| compound | case | theory | remark | result |
|---|---|---|---|---|
| the gas-phase reaction V(NHtBu)4 → V(NH2)(NHtBu)3 + Me2C=CH2 | - | PBE0-D3(BJ) | not checked against measurements | Δ‡H at 298 K (one step) 274.4 kJ/mol; ΔS‡ (298 K, 1 bar), one step -1 J/(mol K) |
| gas-phase reaction Si(CH3)2(N(CH3)2)2 + Si(OH)(CH3)(OSiH3)2 → Si(CH3)(OSiH3)2(OSi(CH3)2(N(CH3)2)) + HN(CH3)2 | second reactant: a molecular model of a silanol beside a methyl; surface modeled: a low-k organosilicate | r2SCAN-D4//ωB97X-D3(BJ) | not checked against measurements; part of the path wasn't followed, so the barrier may be higher | Δ‡H at 298 K (singlet PES, referenced to separated reactants) 25.7 kJ/mol |
| gas-phase reaction AlH2(CH3CH(CH3)O) → AlH3 + CH3C(CH3)O | - | r2SCAN+rVV10//PBE0-D3(BJ) | the same calculation in ωB97M-V missed its lab check on main-group barriers; the saddle lies below the separated products | one-step enthalpy of activation, 298 K 111.8 kJ/mol |
| the gas-phase oxidative addition Rh(C2H4)2(acac) + H2 → RhH2(C2H4)2(acac) | acac: acetylacetonate | PBE0-D3(BJ)//ωB97X-D3(BJ) | the same calculation in ωB97M-V missed its lab check on activation energies | Δ‡H at 298 K (singlet PES, referenced to separated reactants) 71.6 kJ/mol |